r2SCAN+D4 gives a (010)-oriented Al2 Cu1 surface [#11] (5.6 Å film) a density of states within about 0.2 eV of the Fermi level of 0.356 states/eV per atom.

GGA-PBEsol predicts that a (001)-cut slab of Al1 Ni4 (about 7 Å thick, with In for the outermost Al) has a density of states within about 0.2 eV of the Fermi level of 1.340 states/eV per atom, a spin polarisation near the Fermi level of -44.27 % and a largest spin moment on one atom of 0.329 μB.

HSE gives a (010)-oriented Au1 La4 Ru1 surface [#15] (12.7 Å film) a density of states within about 0.2 eV of the Fermi level of 0.812 states/eV per atom.

GGA-PBEsol predicts that Ag1 Mg1 Pt1 Zr1 [#216] has a density of states within about 0.2 eV of the Fermi level of 0.686 states/eV per atom, a mean Fermi velocity of 4.221 10⁵ m/s, a shear modulus (Hill average) of 37.88 GPa, a Young's modulus (Hill average) of 103.8 GPa, an elastic constant C11 of 164.3 GPa and an elastic constant C12 of 118.4 GPa.

GGA-PBEsol gives a (010)-oriented Co2 Ge3 Rh1 Sc3 surface [#38] (22.1 Å film) a density of states within about 0.2 eV of the Fermi level of 0.671 states/eV per atom.

GGA-PBEsol predicts that a (110)-cut slab of Ca2 Y1 Zn3 (about 8 Å thick, with Mg for the outermost Ca) has a density of states within about 0.2 eV of the Fermi level of 0.653 states/eV per atom.

GGA-PBEsol gives a (001)-oriented Ge2 Ni1 Pd2 Ru1 surface [#137] (12.7 Å film) a density of states within about 0.2 eV of the Fermi level of 0.967 states/eV per atom.

HSE gives a (100)-oriented Si1 Ti5 surface [#65] (5.9 Å film) a density of states within about 0.2 eV of the Fermi level of 0.612 states/eV per atom.

r2SCAN+rVV10 gives a (110)-oriented Mn1 Nb1 Ru1 Ti1 surface [#216] (8.6 Å film) (remark: doubtful: a missing or small moment may come from starting with too little spin, or none) a density of states within about 0.2 eV of the Fermi level of 0.697 states/eV per atom.

LDA predicts that a (001)-oriented Ag1 Au2 Cu1 Sn2 surface [#71] (20.3 Å film) (remark: doubtful) has a density of states within about 0.2 eV of the Fermi level of 0.425 states/eV per atom.

BEEF-vdW predicts that the (10-11) surface of Pt4Cu [R-3m] (9.4 Å film) has a density of states within about 0.2 eV of the Fermi level of 1.396 states/eV per atom.

HSE gives IrB2 [Pmmn] a density of states within about 0.2 eV of the Fermi level of 0.216 states/eV per atom.

r²SCAN gives B2 Fe3 [#127] a density of states within about 0.2 eV of the Fermi level of 0.395 states/eV per atom, a spin polarisation near the Fermi level of -30.09 % and a largest spin moment on one atom of 2.735 μB.

MVS gives a (10-10)-oriented Al1 Ir1 Ta1 surface [#189] (19.3 Å film) a density of states within about 0.2 eV of the Fermi level of 0.492 states/eV per atom.

GGA-PBEsol gives a (100)-oriented Ge1 Y1 surface [#62] (3.9 Å film) a density of states within about 0.2 eV of the Fermi level of 1.162 states/eV per atom.

LDA gives a (100)-cut slab of Ge1 Mg1 Mn1 (about 8 Å thick, with Ga for the outermost Mg) a density of states within about 0.2 eV of the Fermi level of 0.539 states/eV per atom, a spin polarisation near the Fermi level of 12.36 % and a largest spin moment on one atom of 3.446 μB.

HSE predicts that CrMn2C [Cmcm] has a density of states within about 0.2 eV of the Fermi level of 0.572 states/eV per atom.

LDA gives Al4 Ru5 W1 [#123] a density of states within about 0.2 eV of the Fermi level of 0.741 states/eV per atom.

vdW-DF-cx gives a (11-20)-cut slab of La1 Sr2 Te3 (about 9 Å thick ({110} on the underlying cubic axes), with Ca for the outermost Sr) a density of states within about 0.2 eV of the Fermi level of 0.347 states/eV per atom.

GGA-PBEsol gives a (001)-oriented Co1 Mg4 surface [#15] (15.6 Å film) a density of states within about 0.2 eV of the Fermi level of 0.555 states/eV per atom, a spin polarisation near the Fermi level of -18.69 % and a largest spin moment on one atom of 1.061 μB.

HSE predicts that the (110) surface of NbCo2Ga [Fm-3m] (6.2 Å film) has a density of states within about 0.2 eV of the Fermi level of 0.394 states/eV per atom and a spin polarisation near the Fermi level of 43.50 %.

HSE gives a (110)-oriented Al3 Co2 Ti1 surface [#123] (7.9 Å film) a density of states within about 0.2 eV of the Fermi level of 0.356 states/eV per atom, a spin polarisation near the Fermi level of 29.82 % and a largest spin moment on one atom of 1.527 μB.

HSE gives a (100)-oriented Pd3 Pt4 Sb1 surface [#139] (4.0 Å film) a density of states within about 0.2 eV of the Fermi level of 0.532 states/eV per atom.

GGA-PBEsol gives a (11-20)-oriented Ir3 Si2 surface [#164] (4.0 Å film) a density of states within about 0.2 eV of the Fermi level of 1.013 states/eV per atom.